Task: estimate the vdW-DF-C09 result for Ba2CdO3 in I4/mmm.
Answer: mean electron effective mass 0.37 m_e

Task: estimate the DFT-HSE06 result for rhombohedral ScGaB2O6 in No. 148 (with the lattice vectors of LuScB2O6).
Answer: calculated band gap 5.6 eV

Q: What does mTASK give for tetragonal FeCo5Ga4 in No. 123 ((100) in-plane biaxial strain of +1.6%)?
A: The net magnetic moment is 0.6 μB/atom.

Q: What does r2SCAN-L give for monoclinic YAu2Cu3O6 in No. 12 (remark: doubtful: it includes the strain energy of another functional's geometry)?
A: The formation energy is -1.0 eV/atom.

Q: What does DFT-r2SCAN give for hexagonal Y3Au2Ag3 in No. 189 (uniaxial [11-20] strain of +3%, laterally clamped)?
A: The mean distance to the nearest neighbour is 2.956 Å, the shortest distance from Y to its first shell of neighbours is 2.967 Å and the longest distance from Y to its first shell of neighbours is 3.435 Å.

Q: What does DFT-PBEsol give for GdNiPd3In in R3m?
A: The formation energy is -0.6 eV/atom.

Q: What does DFT-HSE06 give for Cu4BeZnGe2Se6Te2 in Pm (+0.8% biaxial strain in the (001) plane)?
A: The calculated smallest direct gap is 0.458 eV.

Q: What does Hartree-Fock give for triclinic Pt8SeS7 in No. 1?
A: The calculated smallest direct gap is 9.379 eV.

Q: What does DFT-r2SCAN give for monoclinic RhSn in No. 12?
A: The shortest distance from Rh to another atom is 2.700 Å.

Q: What does PET-MAD-S 1.6 (machine-learned potential) give for triclinic Li2MgI4 in No. 2?
A: The formation energy is -1.4 eV/atom.

Q: What does DFT-r2SCAN give for TaTiCo4Mo2 in P-4m2?
A: The formation energy is 0.2 eV/atom.

Task: estimate the r2SCAN+rVV10 result for bismuthinite (Bi2S3) ((100) in-plane biaxial strain of -1.5%).
Answer: calculated smallest direct gap 1.625 eV
In experiments on Bi2S3 (Pnma), the smallest direct gap is 1.7 eV (electrodeposited film).

Task: estimate the DFT-HSE06 result for tetragonal PrAgAl3 in No. 107 (+1.5% (100) biaxial strain, out-of-plane dimension fixed).
Answer: calculated band gap 0.0 eV

Q: What does DFT-r2SCAN give for MgZn3S2Se2 in Pmm2 (on the lattice of CdZn3S2Se2)?
A: The bulk modulus is 60 GPa.

Q: What does r2SCAN+rVV10 give for tetragonal Y3Pd2Mg in No. 123?
A: The density of states within about 0.2 eV of the Fermi level is 0.643 states/eV per atom.

Task: estimate the DFT-r2SCAN result for monoclinic Ca4HfPtO8 in No. 10 (-4.5% (010) biaxial strain, out-of-plane dimension fixed).
Answer: calculated smallest direct gap 1.652 eV